Calculated properties

formula	symmetry	system	theory	remark	result
underdense amorphous InGaZnO4 of density 5.24 g/cm³	-	In atom (bonded to 6 O; 3.76 Å from the defect) at interstitial H (charge -1; as H on metal; nearest metals In at 1.8 Å, In at 1.9 Å, Zn at 2.8 Å, Zn at 3.0 Å and Zn at 3.3 Å)	LAK on r2SCAN geometries	such values missed their lab check, which had only other elements; a learned potential made the glass; usually not the lowest form at this charge; includes a lasting rearrangement of the glass; the sign means little, as η is near 1	¹¹⁵In nuclear quadrupole coupling constant (C_Q) -119 MHz
hydroxyl-terminated α-Al2O3(0001), 15.3 bridging OH per nm²	-	reaction O-H* + Hf(OtBu)4 → O-Hf(OtBu)3* + tBuOH (first ligand exchange), 1.37 nm² supercell	HSE06-D3(BJ)//r2SCAN+rVV10	r2SCAN+rVV10 missed its lab check on barriers; crowded by its periodic images	activation energy with respect to the adsorbed reactant 0.45 eV; relative energy of the transition state (zero = separated reactants) -1.47 eV; Ea,rev (from adsorbed products) 0.64 eV
w-GaN with 12.5% Zr and 4.17% compensating vacancies on the cation sublattice	-	fully relaxed, one Ga40Zr6N48 SQS, uniform switching through the layered hexagonal (P6_3/mmc) structure	r2SCAN	not checked against measurements	polarisation switching barrier 319.5 meV per formula unit; E_reversed − E_initial (dopants fixed in place) 2.0 meV per formula unit; half the switched polarization along c 120.3 μC/cm²
the intermediate in the aqueous oxidation of the Si-Si bond of SiH2-SiH2 in the ring SiH2(SiH2)3 (a cluster model of amorphous silicon) by peracetic acid	-	3 further explicit waters, etchant at 1 mol/L, multistep oxidation; at this point: with the bond whole	ωB97M-V/SMD//B3LYP-D4	-	Wiberg index of the scissile Si–Si bond to the leaving group 0.90; IAO charge on the central Si atom 0.14 e; IAO charge on the leaving Si 0.48 e
3C-carborundum	-	Si self-interstitial, 3C polytype, charge +1, spin 1/2, about Cs symmetry, nucleus: Si with 3 C at 1.77 to 1.98 Å and 4 Si at 2.14 to 2.39 Å, part of the defect, 2.14 Å from the atom with the most spin	DD-PBE0 on HSE06 geometries	this charge is never the stable one; the state is in doubt	spin-up minus spin-down electron count in the atom's Voronoi cell 0.022 electrons
Al(CH3)Cl2* on Mo(321)	-	-	detailed balance with unit sticking on rev-vdW-DF2	this method missed its lab check on binding energies; some starts fell apart, so it may be short-lived	log₁₀ of the desorption rate coefficient in s⁻¹ at 200 °C -14.9; log₁₀ of the desorption rate coefficient in s⁻¹ at 300 °C -9.2; log₁₀ of the desorption rate coefficient in s⁻¹ at 400 °C -5.3
Ag (metallic silver)	Fm-3m, No. 225	S adatom on the (111) surface, unreconstructed (557) slab with close-packed, square-faceted steps and 14.1 Å terraces, 1 S per 8.6 Å of step length, occupying a 3-fold hcp hollow at the step with 2 step-edge and 1 terrace Ag neighbors	PBEsol	-	z − z(unrelaxed step edge) 1.64 Å; lateral distance from the unrelaxed step edge (positive towards the lower terrace) -0.75 Å; closest S-Ag contact 2.39 Å
gas-phase reaction SiH3N(CH3)2 → SiH2N(CH3)2 + H	-	-	CCSD(T)//PBE0-D3(BJ)	not checked against measurements	ΔHr(T = 298 K) 373.1 kJ/mol
gaseous GeH2Me2	-	name: dimethylgermane	ωB97X-D3(BJ)	-	Ge–H distance (center to ligand) 1.541 Å; Ge–C distance (center to ligand) 1.954 Å; ∠C–Ge–C 110 degrees; angle between the Ge–C and Ge–H bonds 110 degrees; ∠H–Ge–H 108 degrees
gaseous Zr(OMe)4(SMe2)	-	-	PBE0-D3(BJ)	-	permanent electric dipole moment 2.05 D; HOMO energy, E_HOMO -6.79 eV; theoretical HOMO–LUMO gap 6.53 eV; zero-point vibrational energy 635.9 kJ/mol; S°_298 653 J/(mol K); harmonic wavenumber of the strongest infrared band 1212 cm-1
clean Si(001) 2×1	-	reaction PCl3(g) → PCl2* + Cl* (dissociative adsorption; the two halves go to opposite ends of two neighbouring dimers) at whichever two nearby dimer atoms give the lowest path (bare Si and bare Si), 2.36 nm² supercell	rev-vdW-DF2//r2SCAN+rVV10	r2SCAN+rVV10 missed its lab check on barriers	activation energy with respect to the adsorbed reactant 0.26 eV; relative energy of the transition state (zero = separated reactants) -0.56 eV; barrier for the reverse reaction 2.10 eV
W (wolfram)	Im-3m, No. 229	Li diffusion via vacancies, substitutional on the W site, paired with V_W	RPBE on r2SCAN geometries	not checked against measurements	migration barrier in all three dimensions 1.65 eV; highest transition-state energy among the impurity hops, referenced to the ground-state impurity–vacancy complex 0.52 eV; solute–vacancy binding enthalpy at 0 K (positive when the pair is bound) -0.01 eV
α-arsenic(III) selenide	-	Na substituting for As, Wyckoff position 4e, coordinated by 3 Se at 2.42 Å on average	DD-RSH-CAM	-	shortest Na–Se bond length, q = +2 2.86 Å; off-center distance of the Na dopant, charge state +2 1.51 Å; shortest Na–Se bond length, q = 0 2.98 Å; off-center distance of the Na dopant, charge state 0 1.22 Å; shortest Na–Se bond length, q = -2 2.84 Å; off-center distance of the Na dopant, charge state -2 0.49 Å
YAl3N4	Cm, No. 8	C substituting for Y, alloy with ordered site occupancies	DD-RSH-CAM	-	shortest C–N bond length, q = +1 1.37 Å; off-center distance of the C dopant, charge state +1 0.81 Å; shortest C–N bond length, q = -1 1.35 Å; off-center distance of the C dopant, charge state -1 1.32 Å
amorphous mixed oxide of indium, gallium and zinc in the atomic proportions 4:2:3	-	O atom (bonded to 2 In and 1 Zn; 2.85 Å from the defect) at an O vacancy holding one H (charge +1; as H on metal; the missing O was bonded to 2 In and 2 Zn; nearest metals In at 2.0 Å, Zn at 2.2 Å, In at 2.3 Å, Zn at 2.6 Å and In at 3.4 Å)	LAK on r2SCAN geometries	such values missed their lab check; a learned potential made the glass	NQCC C_Q for ¹⁷O 5.72 MHz
Cu (111), bare	-	reaction SiH3(NiPr2) → C6H16NSi* + H* (by C-H scission; SiH3(NiPr2) = (diisopropylamino)silane) at a full inhibitor layer of aniline (bound by aniline → C6H6N* + ½ H2; 5.4 per nm²), less one molecule per cell,, in-plane cell area 1.48 nm², pressure of the gas 10 Pa	transition-state theory on optB88-vdW//r2SCAN+rVV10	not checked against measurements; assumes that the H is carried off; with estimated vibrations	log10(net TOF / s⁻¹) at 150 °C, without competing reactions -27.5; log10(net TOF / s⁻¹) at 250 °C, without competing reactions -22.5; log10(net TOF / s⁻¹) at 350 °C, without competing reactions -19.0